Simulation summary

According to the study of doping limits (r2SCAN, against HSE06's band edges), tetragonal In2MgSe4 [I-4] has an E_F − E_V at the p-type doping limit of 1.15 eV, a depth of the n-type pinning level below the bottom of the conduction band of -0.03 eV and a lower of the n-type and p-type doping limits of -0.03 eV.
According to the study of doping limits (r2SCAN, against HSE06's band edges), monoclinic Ga3Sc6Au2AgO15 [Cm] has an E_F − E_V at the p-type doping limit of -0.85 eV and a depth of the n-type pinning level below the bottom of the conduction band of 1.84 eV.
At the the study of doping limits (r2SCAN, against HSE06's band edges) level, rhombohedral YRbSe2 [R-3m] shows an E_F − E_V at the p-type doping limit of -0.31 eV and a depth of the n-type pinning level below the bottom of the conduction band of -0.84 eV.
According to the study of doping limits (r2SCAN+rVV10, against HSE06's band edges), SnGeSe2 [R3m] has an E_F − E_V at the p-type doping limit of -0.55 eV and a depth of the n-type pinning level below the bottom of the conduction band of 0.44 eV.
At the the study of doping limits (r2SCAN, against HSE06's band edges) level, KCuZrS3 [Cmcm] shows an E_F − E_V at the p-type doping limit of -0.54 eV and a depth of the n-type pinning level below the bottom of the conduction band of -0.15 eV.
At the the study of doping limits (r2SCAN+rVV10, against HSE06's band edges) level, monoclinic Al5LiSb4Te2 [C2] shows an E_F − E_V at the p-type doping limit of 0.74 eV and a lower of the n-type and p-type doping limits of 0.59 eV.
At the the study of doping limits (r2SCAN, against HSE06's band edges) level, rhombohedral NdNaS2 [R-3m] shows an E_F − E_V at the p-type doping limit of 0.87 eV and a depth of the n-type pinning level below the bottom of the conduction band of -0.25 eV.
At the the study of doping limits (r2SCAN, against HSE06's band edges) level, monoclinic NiSrO2 [C2/c] shows an E_F − E_V at the p-type doping limit of -0.40 eV and a depth of the n-type pinning level below the bottom of the conduction band of 1.03 eV.
At the the study of doping limits (r2SCAN, against HSE06's band edges) level, 3R-CuLaO2 shows an E_F − E_V at the p-type doping limit of 0.51 eV.
At the the study of doping limits (r2SCAN+rVV10, against HSE06's band edges) level, orthorhombic ordered Cd0.25Zn0.75S [Pmn2_1] shows an E_F − E_V at the p-type doping limit of -0.40 eV and a depth of the n-type pinning level below the bottom of the conduction band of 0.07 eV.
At the the study of doping limits (r2SCAN, against HSE06's band edges) level, MgAl2SnP4 [I-4] shows an E_F − E_V at the p-type doping limit of 1.09 eV, a depth of the n-type pinning level below the bottom of the conduction band of 0.45 eV and a lower of the n-type and p-type doping limits of 0.45 eV.
At the the study of doping limits (r2SCAN+rVV10, against HSE06's band edges) level, monoclinic OsRuTe4 [P2_1/c] shows an E_F − E_V at the p-type doping limit of -0.02 eV and a depth of the n-type pinning level below the bottom of the conduction band of -1.26 eV.